DFT results

According to r²SCAN+rVV10, a MgAu (100)/Ca₂Ta₂O₇ (100) junction has a shortest interatomic distance across the interface of 1.99 Å and an interfacial dipole shift of 0.10 eV.

At the r²SCAN+rVV10 level, an In (101)/Ge (100) junction shows a shortest interatomic distance across the interface of 2.73 Å and an interfacial dipole shift of -0.41 eV.

According to r²SCAN+rVV10, a NiMnSb (100)/AgSbF₆ (100) junction has a shortest interatomic distance across the interface of 2.04 Å and an interfacial dipole shift of -1.19 eV.

At the r²SCAN+rVV10 level, P63/mmc Ta2GaC(0001) on P21/m V2O5(001) shows a shortest interatomic distance across the interface of 1.97 Å and an interfacial dipole shift of -2.09 eV.

According to r²SCAN+rVV10, a PtSi (011)/XeF₄ (100) junction has a shortest interatomic distance across the interface of 1.58 Å and an interfacial dipole shift of -1.26 eV.

At the r²SCAN+rVV10 level, a Pt₂Si (101)/SrSiO₃ (111̄) junction shows a shortest interatomic distance across the interface of 1.69 Å and an interfacial dipole shift of 0.73 eV.

At the r²SCAN+rVV10 level, a W₅Si₃ (110)/Si (111) junction shows a shortest interatomic distance across the interface of 2.31 Å.

According to r²SCAN+rVV10, a LaS (100)/CdO (100) junction has a shortest interatomic distance across the interface of 2.16 Å and an interfacial dipole shift of -1.67 eV.